Relaxed structures from a DFT study of S on N's site next to Ti on Al's site in AlN (P63mc)

They can include metastable forms and reference structures, such as a clean host or a free molecule. Learned potentials proposed many of the starting structures, and made any amorphous part.

A periodic cell (Al149N149STi, charge +2), relaxed in DD-r2SCAN (23.6% exact exchange):
300
Lattice="15.468 0 0 -7.734 13.3956 0 0 0 14.8518" pbc="T T T"
Al 3.146 1.794 0.001
Al 12.319 1.794 0.001
Al -1.581 4.508 0.001
Al 1.578 4.508 0.001
Al 4.65 4.472 0.001
Al 7.732 4.469 -0.001
Al 10.815 4.472 0.001
Al 6.189 7.143 -0.001
Al 9.276 7.143 -0.001
Al 7.733 9.811 0.001
Al -6.168 12.453 0.001
Al 6.165 12.453 0.001
S -0.001 1.786 1.751
N 3.145 1.782 1.89
N 6.203 1.792 1.887
N 9.262 1.792 1.887
N 12.32 1.782 1.89
N -1.571 4.514 1.89
N 1.568 4.514 1.89
N 4.638 4.465 1.892
N 7.733 4.469 1.889
N 10.827 4.465 1.892
N -0.001 7.15 1.894
N 6.188 7.143 1.889
N 9.277 7.143 1.889
N -3.108 7.156 1.887
N 3.105 7.156 1.887
N -4.638 9.806 1.887
N -1.549 9.823 1.89
N 1.546 9.823 1.89
N 4.635 9.806 1.887
N 7.733 9.824 1.892
N -6.158 12.459 1.89
N -3.091 12.5 1.894
N -0.001 12.504 1.89
N 3.088 12.5 1.894
N 6.155 12.459 1.89
Al 4.695 0.888 2.484
Al 7.733 0.891 2.479
Al 10.77 0.888 2.484
Al 3.104 3.579 2.491
Al 6.192 3.576 2.476
Al 9.273 3.576 2.476
Al 12.361 3.579 2.491
Al -1.572 6.302 2.484
Al 1.569 6.302 2.484
Al 4.646 6.255 2.476
Al 7.733 6.251 2.476
Al 10.819 6.255 2.476
Al -3.093 8.932 2.479
Al -0.001 8.94 2.477
Al 3.09 8.932 2.479
Al 6.186 8.923 2.476
Al 9.279 8.923 2.476
Al -4.609 11.564 2.484
Al -1.54 11.605 2.477
Al 1.537 11.605 2.477
Al 4.606 11.564 2.484
Al 7.732 11.596 2.491
Al 1.784 0.756 2.575
Al 13.681 0.756 2.575
Al -0.001 3.848 2.575
N 1.564 0.882 4.404
N 4.641 0.894 4.372
N 7.732 0.892 4.367
N 10.824 0.894 4.372
N 13.901 0.882 4.404
N -0.001 3.594 4.404
N 3.088 3.57 4.379
N 6.186 3.572 4.366
N 9.279 3.572 4.366
N 12.377 3.57 4.379
N -1.55 6.253 4.372
N 1.547 6.253 4.372
N 4.638 6.252 4.366
N 7.733 6.251 4.365
N 10.827 6.252 4.366
N -3.094 8.931 4.367
N -0.001 8.932 4.366
N 3.091 8.931 4.367
N 6.185 8.931 4.366
N 9.28 8.931 4.366
N -4.641 11.608 4.372
N -1.547 11.609 4.366
N 1.544 11.609 4.366
N 4.638 11.608 4.372
N 7.733 11.615 4.379
Al -0.001 1.786 4.966
Al 3.114 1.794 4.991
Al 6.193 1.789 4.957
Al 9.272 1.789 4.957
Al 12.351 1.794 4.991
Al -1.566 4.48 4.991
Al 1.563 4.48 4.991
Al 4.647 4.47 4.954
Al 7.732 4.468 4.952
Al 10.818 4.47 4.954
Al -3.101 7.149 4.957
Al 3.098 7.149 4.957
Al 6.188 7.143 4.952
Al 9.277 7.143 4.952
Al -0.001 7.152 4.957
Al -4.641 9.816 4.957
Al -1.547 9.824 4.954
Al 1.544 9.824 4.954
Al 4.638 9.816 4.957
Al 7.732 9.814 4.954
Al -6.184 12.48 4.991
Al -3.088 12.499 4.957
Al -0.001 12.502 4.954
Al 3.085 12.499 4.957
Al 6.182 12.48 4.991
N 6.187 1.788 6.843
N 9.278 1.788 6.843
N 4.641 4.467 6.842
N 7.733 4.466 6.84
N 10.824 4.467 6.842
N -3.097 7.145 6.843
N -0.001 7.146 6.844
N 3.094 7.145 6.843
N 6.186 7.144 6.84
N 9.279 7.144 6.84
N -4.642 9.822 6.843
N -1.548 9.824 6.842
N 1.545 9.824 6.842
N 4.64 9.822 6.843
N 7.733 9.821 6.842
N -3.094 12.502 6.844
N -0.001 12.503 6.842
N 3.091 12.502 6.844
N -0.001 1.786 6.86
N 3.092 1.786 6.871
N 12.373 1.786 6.871
N -1.548 4.466 6.871
N 1.545 4.466 6.871
N -6.188 12.503 6.871
N 6.185 12.503 6.871
Al 4.651 0.888 7.432
Al 7.733 0.892 7.427
Al 10.814 0.888 7.432
Al 3.104 3.579 7.436
Al 6.189 3.574 7.427
Al 9.276 3.574 7.427
Al 12.361 3.579 7.436
Al -1.549 6.265 7.432
Al 1.547 6.265 7.432
Al 4.642 6.254 7.427
Al 7.733 6.251 7.425
Al 10.823 6.254 7.427
Al -3.094 8.931 7.427
Al -0.001 8.935 7.427
Al 3.091 8.931 7.427
Al 6.185 8.927 7.427
Al 9.28 8.927 7.427
Al -4.631 11.602 7.432
Al -1.545 11.608 7.427
Al 1.542 11.608 7.427
Al 4.628 11.602 7.432
Al 7.733 11.596 7.436
Al 1.546 0.893 7.451
Al 13.919 0.893 7.451
Al -0.001 3.573 7.451
N 4.647 0.889 9.317
N 7.732 0.891 9.315
N 10.818 0.889 9.317
N 3.101 3.578 9.319
N 6.187 3.573 9.317
N 9.278 3.573 9.317
N 12.364 3.578 9.319
N -1.549 6.261 9.317
N 1.546 6.261 9.317
N 4.64 6.253 9.317
N 7.733 6.251 9.316
N 10.825 6.253 9.317
N -3.093 8.932 9.315
N -0.001 8.933 9.317
N 3.09 8.932 9.315
N 6.185 8.929 9.317
N 9.28 8.929 9.317
N -4.634 11.605 9.317
N -1.546 11.609 9.317
N 1.543 11.609 9.317
N 4.631 11.605 9.317
N 7.733 11.599 9.319
N 1.54 0.896 9.367
N 13.925 0.896 9.367
N -0.001 3.566 9.367
Al -0.001 1.786 9.925
Al 3.119 1.796 9.884
Al 6.194 1.788 9.898
Al 9.271 1.788 9.898
Al 12.346 1.796 9.884
Al -1.57 4.484 9.884
Al 1.568 4.484 9.884
Al 4.651 4.472 9.902
Al 7.732 4.468 9.9
Al 10.814 4.472 9.902
Al 6.188 7.143 9.9
Al 9.277 7.143 9.9
Al -3.101 7.15 9.898
Al -0.001 7.153 9.9
Al 3.098 7.15 9.898
Al -4.64 9.816 9.898
Al -1.547 9.824 9.899
Al 1.544 9.824 9.899
Al 4.637 9.816 9.898
Al 7.733 9.81 9.902
Al -6.184 12.474 9.884
Al -3.088 12.498 9.9
Al -0.001 12.502 9.899
Al 3.085 12.498 9.9
Al 6.181 12.474 9.884
N 3.125 1.798 11.773
N 6.194 1.79 11.789
N 9.271 1.79 11.789
N 12.34 1.798 11.773
N -1.575 4.488 11.773
N 1.572 4.488 11.773
N 4.646 4.469 11.794
N 7.732 4.468 11.791
N 10.819 4.469 11.794
N -3.102 7.15 11.789
N -0.001 7.146 11.792
N 3.1 7.15 11.789
N 6.188 7.143 11.791
N 9.277 7.143 11.791
N -4.641 9.815 11.789
N -1.548 9.824 11.79
N 1.545 9.824 11.79
N 4.638 9.815 11.789
N 7.732 9.816 11.794
N -6.182 12.468 11.773
N -3.094 12.502 11.792
N -0.001 12.503 11.79
N 3.091 12.502 11.792
N 6.179 12.468 11.773
N -0.001 1.786 11.963
Al 1.647 0.834 12.273
Al 13.818 0.834 12.273
Al -0.001 3.69 12.273
Al 4.668 0.889 12.371
Al 7.733 0.891 12.372
Al 10.797 0.889 12.371
Al 3.109 3.582 12.368
Al 6.192 3.575 12.375
Al 9.273 3.575 12.375
Al 12.356 3.582 12.368
Al -1.559 6.278 12.371
Al 1.556 6.278 12.371
Al 4.644 6.256 12.375
Al 7.732 6.251 12.374
Al 10.821 6.256 12.375
Al -3.093 8.932 12.372
Al -0.001 8.937 12.374
Al 3.09 8.932 12.372
Al 6.184 8.924 12.375
Al 9.281 8.924 12.375
Al -4.624 11.587 12.371
Al -1.543 11.607 12.374
Al 1.54 11.607 12.374
Al 4.621 11.587 12.371
Al 7.732 11.59 12.368
N 1.629 0.845 14.193
N 13.837 0.845 14.193
Ti -0.001 1.786 14.235
N -0.001 3.668 14.193
N 4.657 0.889 14.262
N 7.733 0.89 14.262
N 10.808 0.889 14.262
N 3.088 3.57 14.268
N 6.186 3.572 14.267
N 9.279 3.572 14.267
N 12.377 3.57 14.268
N -1.554 6.269 14.262
N 1.551 6.269 14.262
N 4.639 6.252 14.267
N 7.732 6.251 14.265
N 10.826 6.252 14.267
N -3.092 8.932 14.262
N -0.001 8.934 14.266
N 3.089 8.932 14.262
N 6.185 8.93 14.267
N 9.28 8.93 14.267
N -4.629 11.596 14.262
N -1.545 11.608 14.266
N 1.542 11.608 14.266
N 4.626 11.596 14.262
N 7.733 11.615 14.268
Al 6.201 1.789 14.849
Al 9.264 1.789 14.849
Al -3.105 7.157 14.849
Al -0.001 7.158 14.85
Al 3.102 7.157 14.849
Al -4.636 9.809 14.849
Al -1.547 9.824 14.85
Al 1.544 9.824 14.85
Al 4.633 9.809 14.849
Al -3.084 12.496 14.85
Al -0.001 12.501 14.85
Al 3.081 12.496 14.85

A periodic cell (Al149N149STi, charge +1, net moment 1 μB), relaxed in DD-r2SCAN (23.6% exact exchange):
300
Lattice="15.468 0 0 -7.734 13.3956 0 0 0 14.8518" pbc="T T T"
Al 4.642 4.469 -0.001
Al 7.732 4.47 -0.001
Al 10.82 4.469 0
Al 6.188 7.143 -0.001
Al 9.275 7.144 -0.001
Al 7.731 9.82 -0.001
S 0 1.785 1.781
N 3.153 1.781 1.892
N 6.206 1.792 1.889
N 9.26 1.793 1.89
N 12.313 1.785 1.897
N -1.576 4.518 1.897
N 1.572 4.518 1.893
N 4.64 4.466 1.892
N 7.732 4.47 1.89
N 10.823 4.468 1.893
N 6.189 7.143 1.89
N 9.275 7.144 1.89
N -3.11 7.158 1.89
N -0.001 7.151 1.894
N 3.107 7.158 1.889
N -4.637 9.804 1.889
N -1.548 9.823 1.891
N 1.547 9.823 1.891
N 4.635 9.804 1.889
N 7.733 9.823 1.892
N -6.153 12.454 1.892
N -3.088 12.499 1.894
N 0 12.504 1.891
N 3.087 12.5 1.894
N 6.154 12.455 1.893
Al 4.695 0.888 2.482
Al 7.734 0.891 2.479
Al 10.772 0.89 2.481
Al 3.101 3.578 2.484
Al 6.191 3.577 2.475
Al 9.273 3.577 2.475
Al 12.362 3.579 2.486
Al -1.572 6.3 2.481
Al 1.569 6.3 2.48
Al 4.645 6.254 2.475
Al 7.732 6.252 2.476
Al 10.819 6.255 2.475
Al -3.092 8.931 2.479
Al 0 8.939 2.475
Al 3.091 8.932 2.479
Al 6.187 8.925 2.475
Al 9.279 8.924 2.475
Al -4.609 11.564 2.482
Al -1.539 11.605 2.476
Al 1.539 11.606 2.475
Al 4.609 11.566 2.48
Al 7.732 11.6 2.484
Al 1.782 0.757 2.569
Al 13.686 0.758 2.566
Al -0.001 3.843 2.566
N 1.571 0.879 4.404
N 4.645 0.892 4.372
N 7.733 0.891 4.368
N 10.821 0.892 4.372
N 13.896 0.88 4.404
N -0.002 3.6 4.403
N 3.09 3.57 4.377
N 6.187 3.572 4.366
N 9.278 3.572 4.366
N 12.375 3.572 4.378
N -1.55 6.257 4.372
N 1.548 6.256 4.371
N 4.639 6.252 4.366
N 7.733 6.252 4.366
N 10.826 6.253 4.366
N -3.093 8.932 4.368
N -0.001 8.933 4.366
N 3.091 8.931 4.368
N 6.186 8.93 4.366
N 9.28 8.931 4.366
N -4.638 11.606 4.372
N -1.545 11.608 4.366
N 1.544 11.609 4.366
N 4.637 11.606 4.371
N 7.734 11.614 4.377
Al -0.001 1.787 4.952
Al 3.114 1.793 4.986
Al 6.194 1.789 4.956
Al 9.273 1.789 4.956
Al 12.352 1.794 4.984
Al -1.565 4.481 4.984
Al 1.562 4.48 4.984
Al 4.646 4.469 4.952
Al 7.733 4.468 4.952
Al 10.819 4.47 4.952
Al -3.1 7.149 4.956
Al 3.098 7.149 4.956
Al 6.187 7.144 4.951
Al 9.278 7.144 4.952
Al -0.001 7.152 4.955
Al -4.64 9.816 4.956
Al -1.546 9.824 4.953
Al 1.545 9.824 4.953
Al 4.638 9.817 4.956
Al 7.733 9.816 4.952
Al -6.183 12.481 4.986
Al -3.087 12.499 4.956
Al 0 12.501 4.953
Al 3.087 12.499 4.955
Al 6.181 12.482 4.984
N 0 1.786 6.845
N 6.188 1.788 6.843
N 9.278 1.788 6.843
N 4.642 4.467 6.839
N 7.733 4.466 6.841
N 10.823 4.468 6.84
N -3.097 7.145 6.843
N -0.001 7.147 6.842
N 3.095 7.145 6.843
N 6.187 7.144 6.841
N 9.279 7.144 6.841
N -4.641 9.821 6.843
N -1.547 9.823 6.842
N 1.546 9.824 6.842
N 4.64 9.822 6.843
N 7.733 9.821 6.839
N -3.091 12.501 6.842
N 0 12.503 6.842
N 3.091 12.501 6.842
N 3.095 1.786 6.866
N 12.371 1.786 6.864
N -1.549 4.467 6.864
N 1.547 4.467 6.864
N -6.187 12.501 6.866
N 6.186 12.501 6.864
Al 1.544 0.894 7.446
Al 4.651 0.888 7.43
Al 7.734 0.892 7.427
Al 10.817 0.889 7.43
Al 13.922 0.895 7.443
Al -0.001 3.57 7.443
Al 3.103 3.579 7.433
Al 6.189 3.574 7.427
Al 9.277 3.574 7.427
Al 12.363 3.578 7.432
Al -1.548 6.262 7.43
Al 1.547 6.262 7.431
Al 4.642 6.253 7.427
Al 7.733 6.252 7.426
Al 10.824 6.253 7.427
Al -3.093 8.931 7.427
Al 0 8.933 7.428
Al 3.092 8.931 7.427
Al 6.186 8.928 7.427
Al 9.28 8.928 7.427
Al -4.631 11.603 7.43
Al -1.544 11.608 7.428
Al 1.544 11.608 7.428
Al 4.631 11.604 7.43
Al 7.732 11.598 7.433
N 4.65 0.888 9.313
N 7.734 0.891 9.315
N 10.819 0.889 9.313
N 13.927 0.897 9.348
N -0.001 3.565 9.347
N 3.102 3.578 9.313
N 6.188 3.573 9.316
N 9.278 3.573 9.316
N 12.364 3.578 9.312
N -1.547 6.26 9.313
N 1.546 6.26 9.314
N 4.641 6.252 9.316
N 7.733 6.252 9.316
N 10.825 6.253 9.316
N -3.092 8.931 9.315
N 0 8.932 9.317
N 3.092 8.931 9.315
N 6.186 8.929 9.316
N 9.28 8.929 9.316
N -4.631 11.604 9.313
N -1.545 11.608 9.317
N 1.545 11.608 9.317
N 4.632 11.606 9.314
N 7.733 11.599 9.313
N 1.541 0.896 9.353
Al -0.003 1.787 9.943
Al 3.116 1.795 9.881
Al 6.194 1.788 9.899
Al 9.276 1.788 9.899
Al 12.354 1.794 9.884
Al -1.564 4.478 9.884
Al 1.561 4.478 9.886
Al 4.648 4.47 9.904
Al 7.733 4.467 9.901
Al 10.819 4.47 9.904
Al -3.098 7.147 9.9
Al -0.001 7.149 9.902
Al 3.096 7.148 9.9
Al 6.187 7.144 9.901
Al 9.279 7.144 9.901
Al -4.639 9.817 9.899
Al -1.546 9.823 9.901
Al 1.546 9.824 9.901
Al 4.638 9.819 9.9
Al 7.733 9.814 9.904
Al -6.184 12.478 9.881
Al -3.088 12.499 9.901
Al 0 12.502 9.901
Al 3.089 12.501 9.902
Al 6.183 12.484 9.885
N 3.132 1.797 11.763
N 6.197 1.79 11.787
N 9.273 1.79 11.788
N 12.341 1.799 11.763
N -1.575 4.487 11.763
N 1.572 4.486 11.766
N 4.645 4.468 11.794
N 7.733 4.468 11.791
N 10.82 4.469 11.794
N -3.101 7.149 11.788
N -0.001 7.145 11.793
N 3.099 7.149 11.788
N 6.188 7.144 11.791
N 9.278 7.144 11.791
N -4.639 9.813 11.787
N -1.547 9.823 11.791
N 1.546 9.824 11.791
N 4.639 9.816 11.788
N 7.733 9.817 11.794
N -6.178 12.463 11.763
N -3.091 12.501 11.792
N 0 12.503 11.791
N 3.092 12.503 11.793
N 6.181 12.47 11.766
N 0.002 1.785 11.919
Al 1.644 0.837 12.278
Al 13.83 0.843 12.314
Al -0.002 3.676 12.314
Al 4.666 0.891 12.372
Al 7.736 0.892 12.373
Al 10.807 0.894 12.374
Al 3.101 3.578 12.369
Al 6.191 3.574 12.376
Al 9.276 3.574 12.376
Al 12.364 3.578 12.371
Al -1.558 6.268 12.374
Al 1.555 6.269 12.374
Al 4.643 6.255 12.376
Al 7.733 6.252 12.375
Al 10.823 6.254 12.376
Al -3.092 8.929 12.373
Al 0 8.933 12.376
Al 3.092 8.931 12.374
Al 6.185 8.926 12.376
Al 9.281 8.926 12.376
Al -4.626 11.588 12.372
Al -1.542 11.606 12.376
Al 1.544 11.608 12.376
Al 4.629 11.593 12.374
Al 7.733 11.6 12.369
N 1.709 0.8 14.175
N 13.77 0.821 14.181
N -0.013 3.738 14.181
N 4.677 0.888 14.263
N 7.735 0.89 14.263
N 10.794 0.891 14.265
Ti 0.057 1.751 14.279
N 3.085 3.568 14.269
N 6.186 3.574 14.268
N 9.276 3.575 14.268
N 12.373 3.573 14.271
N -1.562 6.281 14.265
N 1.558 6.279 14.264
N 4.641 6.252 14.268
N 7.732 6.252 14.266
N 10.823 6.254 14.268
N -3.091 8.931 14.263
N 0 8.935 14.267
N 3.091 8.932 14.263
N 6.187 8.93 14.268
N 9.278 8.93 14.268
N -4.618 11.58 14.263
N -1.541 11.606 14.266
N 1.542 11.607 14.267
N 4.621 11.585 14.264
N 7.733 11.619 14.269
Al 3.151 1.783 14.848
Al 6.206 1.789 14.85
Al 9.265 1.79 14.85
Al 12.331 1.781 14.847
Al -1.564 4.505 14.847
Al 1.55 4.503 14.845
Al -3.105 7.156 14.85
Al -0.002 7.153 14.846
Al 3.101 7.156 14.849
Al -4.634 9.805 14.85
Al -1.546 9.822 14.849
Al 1.546 9.824 14.849
Al 4.634 9.811 14.849
Al -6.156 12.454 14.848
Al -3.082 12.496 14.847
Al 0.001 12.502 14.849
Al 3.085 12.499 14.846
Al 6.156 12.481 14.845

A periodic cell (Al149N149STi, net moment 2 μB), relaxed in DD-r2SCAN (23.6% exact exchange):
300
Lattice="15.468 0 0 -7.734 13.3956 0 0 0 14.8518" pbc="T T T"
Al -0.003 1.785 0
Al 3.084 1.776 0.001
Al 6.194 1.776 0.001
Al 9.281 1.785 0
Al 12.373 1.786 -0.001
Al -1.55 4.465 0
Al 10.828 4.465 0
Al -3.095 7.144 -0.001
Al -0.014 7.142 0.001
Al 9.292 7.142 0.001
Al -4.641 9.824 0.001
Al -1.549 9.824 0.001
Al 1.541 9.836 0.001
Al 7.737 9.836 0.001
Al -6.189 12.503 -0.001
Al -3.095 12.502 0.001
Al -0.001 12.503 -0.001
Al 3.092 12.505 0
Al 6.186 12.505 0
N 4.639 4.215 1.789
N 2.875 7.27 1.789
N 6.403 7.27 1.789
N 3.069 1.744 1.89
N 6.209 1.744 1.89
N -0.006 1.785 1.892
N 9.284 1.785 1.892
N 12.373 1.786 1.89
N -1.551 4.462 1.892
N 1.548 4.467 1.894
N 7.729 4.467 1.894
N 10.829 4.462 1.892
Ti 4.639 6.251 1.899
N -3.095 7.146 1.887
N -0.05 7.146 1.89
N 9.327 7.146 1.89
N -4.636 9.827 1.891
N -1.554 9.827 1.891
N 4.639 9.82 1.894
N 1.52 9.865 1.89
N 7.758 9.865 1.89
N -6.187 12.502 1.887
N -3.095 12.496 1.891
N -0.003 12.502 1.887
N 3.094 12.507 1.892
N 6.184 12.507 1.892
Al 1.533 0.88 2.474
Al 4.639 0.888 2.467
Al 7.745 0.88 2.474
Al 10.83 0.895 2.474
Al 13.916 0.895 2.474
Al 3.088 3.529 2.468
Al 6.19 3.529 2.468
Al -0.001 3.572 2.473
Al 9.279 3.572 2.473
Al 12.373 3.568 2.474
Al -1.566 6.248 2.474
Al 10.844 6.248 2.474
Al 1.506 6.269 2.468
Al 7.772 6.269 2.468
Al -3.095 8.93 2.471
Al -0.006 8.933 2.467
Al 9.284 8.933 2.467
Al 3.057 8.956 2.468
Al 6.221 8.956 2.468
Al -4.642 11.61 2.471
Al -1.548 11.61 2.471
Al 1.54 11.627 2.474
Al 4.639 11.61 2.473
Al 7.738 11.627 2.474
S 4.639 6.251 4.244
N 1.529 0.878 4.367
N 4.639 0.885 4.369
N 7.749 0.878 4.367
N 10.83 0.896 4.366
N 13.916 0.896 4.366
N 3.062 3.515 4.375
N 6.216 3.515 4.375
N -0.005 3.57 4.368
N 9.283 3.57 4.368
N 12.373 3.568 4.366
N -1.57 6.245 4.367
N 10.848 6.245 4.367
N 1.481 6.254 4.375
N 7.797 6.254 4.375
N -3.095 8.93 4.366
N -0.009 8.935 4.369
N 9.287 8.935 4.369
N 3.058 8.985 4.375
N 6.22 8.985 4.375
N -4.643 11.61 4.366
N -1.547 11.61 4.366
N 1.541 11.632 4.367
N 4.639 11.614 4.368
N 7.737 11.632 4.367
Al -0.007 1.784 4.95
Al 9.285 1.784 4.95
Al -1.553 4.461 4.95
Al 10.831 4.461 4.95
Al -4.635 9.827 4.949
Al -1.555 9.827 4.949
Al -3.095 12.495 4.949
Al 3.093 12.509 4.95
Al 6.184 12.509 4.95
Al 3.069 1.739 4.954
Al 6.209 1.739 4.954
Al 12.373 1.786 4.951
Al 4.639 4.211 5.03
Al 1.538 4.461 4.955
Al 7.74 4.461 4.955
Al -3.095 7.146 4.955
Al -0.053 7.148 4.954
Al 9.331 7.148 4.954
Al 2.872 7.272 5.03
Al 6.406 7.272 5.03
Al 4.639 9.832 4.955
Al 1.516 9.867 4.954
Al 7.762 9.867 4.954
Al -6.187 12.502 4.955
Al -0.003 12.502 4.955
N -0.002 1.785 6.841
N 3.089 1.777 6.847
N 6.189 1.777 6.847
N 9.28 1.785 6.841
N 12.373 1.786 6.842
N -1.55 4.465 6.841
N 10.828 4.465 6.841
N -3.095 7.147 6.845
N -0.011 7.147 6.847
N 9.289 7.147 6.847
N -4.639 9.825 6.841
N -1.551 9.825 6.841
N 1.539 9.831 6.847
N 7.739 9.831 6.847
N -6.186 12.501 6.845
N -3.095 12.499 6.841
N -0.004 12.501 6.845
N 3.091 12.504 6.841
N 6.187 12.504 6.841
N 4.639 4.433 6.876
N 1.546 4.466 6.85
N 7.732 4.466 6.85
N 3.064 7.161 6.876
N 6.214 7.161 6.876
N 4.639 9.823 6.85
Al 1.54 0.889 7.43
Al 4.639 0.886 7.429
Al 7.738 0.889 7.43
Al 10.827 0.894 7.427
Al 13.918 0.894 7.427
Al -0.007 3.569 7.425
Al 9.285 3.569 7.425
Al 12.373 3.571 7.427
Al -1.555 6.249 7.43
Al 10.833 6.249 7.43
Al 4.639 6.251 7.409
Al -3.095 8.932 7.428
Al -0.008 8.934 7.429
Al 9.286 8.934 7.429
Al -4.64 11.609 7.428
Al -1.55 11.609 7.428
Al 1.544 11.617 7.43
Al 4.639 11.616 7.425
Al 7.734 11.617 7.43
Al 3.077 3.557 7.452
Al 6.201 3.557 7.452
Al 1.524 6.246 7.452
Al 7.754 6.246 7.452
Al 3.087 8.952 7.452
Al 6.191 8.952 7.452
N 1.542 0.892 9.317
N 4.639 0.89 9.315
N 7.735 0.892 9.317
N 10.827 0.894 9.316
N 13.919 0.894 9.316
N -0.006 3.57 9.313
N 3.089 3.569 9.332
N 6.189 3.569 9.332
N 9.284 3.57 9.313
N 12.373 3.571 9.316
N -1.551 6.25 9.317
N 10.829 6.25 9.317
N 1.541 6.251 9.332
N 4.639 6.251 9.305
N 7.737 6.251 9.332
N -3.095 8.931 9.318
N -0.005 8.932 9.315
N 3.09 8.935 9.332
N 6.187 8.935 9.332
N 9.282 8.932 9.315
N -4.641 11.61 9.318
N -1.549 11.61 9.318
N 1.546 11.613 9.317
N 4.639 11.615 9.313
N 7.732 11.613 9.317
Al -0.004 1.785 9.903
Al 3.092 1.777 9.903
Al 6.186 1.777 9.903
Al 9.282 1.785 9.903
Al 12.373 1.786 9.903
Al -1.55 4.464 9.903
Al 1.536 4.46 9.903
Al 4.639 4.469 9.908
Al 7.741 4.46 9.903
Al 10.828 4.464 9.903
Al -3.095 7.145 9.903
Al -0.009 7.149 9.903
Al 3.095 7.143 9.908
Al 6.183 7.143 9.908
Al 9.287 7.149 9.903
Al -4.64 9.825 9.905
Al -1.55 9.825 9.905
Al 1.538 9.829 9.903
Al 4.639 9.834 9.903
Al 7.74 9.829 9.903
Al -6.188 12.502 9.903
Al -3.095 12.501 9.905
Al -0.002 12.502 9.903
Al 3.093 12.505 9.903
Al 6.185 12.505 9.903
N -0.003 1.786 11.791
N 3.092 1.777 11.785
N 6.186 1.777 11.785
N 9.281 1.786 11.791
N 12.373 1.786 11.792
N -1.55 4.465 11.791
N 1.536 4.46 11.78
N 4.639 4.471 11.804
N 7.742 4.46 11.78
N 10.827 4.465 11.791
N -3.095 7.146 11.79
N -0.01 7.149 11.785
N 3.097 7.142 11.804
N 6.181 7.142 11.804
N 9.288 7.149 11.785
N -4.64 9.824 11.793
N -1.55 9.824 11.793
N 1.537 9.828 11.785
N 4.639 9.835 11.78
N 7.741 9.828 11.785
N -6.187 12.502 11.79
N -3.095 12.501 11.793
N -0.003 12.502 11.79
N 3.092 12.504 11.791
N 6.186 12.504 11.791
Al 1.543 0.891 12.376
Al 4.639 0.891 12.379
Al 7.734 0.891 12.376
Al 10.827 0.893 12.378
Al 13.919 0.893 12.378
Al -0.005 3.57 12.38
Al 3.08 3.564 12.357
Al 6.198 3.564 12.357
Al 9.283 3.57 12.38
Al 12.373 3.572 12.378
Al 1.532 6.245 12.357
Al 7.746 6.245 12.357
Al -1.551 6.251 12.376
Al 4.639 6.251 12.416
Al 10.829 6.251 12.376
Al -3.095 8.931 12.378
Al -0.003 8.932 12.379
Al 3.091 8.946 12.357
Al 6.187 8.946 12.357
Al 9.281 8.932 12.379
Al -4.642 11.61 12.378
Al -1.548 11.61 12.378
Al 1.544 11.612 12.376
Al 4.639 11.614 12.38
Al 7.733 11.612 12.376
N 3.064 3.55 14.23
N 6.214 3.55 14.23
N 1.512 6.238 14.23
N 7.766 6.238 14.23
N 3.087 8.966 14.23
N 6.191 8.966 14.23
N 1.539 0.888 14.263
N 4.639 0.892 14.268
N 7.739 0.888 14.263
N 10.828 0.894 14.267
N 13.918 0.894 14.267
N -0.007 3.569 14.269
N 9.284 3.569 14.269
N 12.373 3.571 14.267
N -1.556 6.248 14.263
N 10.834 6.248 14.263
N 4.639 6.251 14.341
N -3.095 8.931 14.267
N -0.002 8.931 14.268
N 9.28 8.931 14.268
N -4.642 11.61 14.267
N -1.548 11.61 14.267
N 1.544 11.618 14.263
N 4.639 11.616 14.269
N 7.734 11.618 14.263
Al 4.639 4.375 14.801
Al 1.545 4.465 14.846
Al 7.733 4.465 14.846
Al 3.014 7.19 14.801
Al 6.264 7.19 14.801
Al 4.639 9.825 14.846
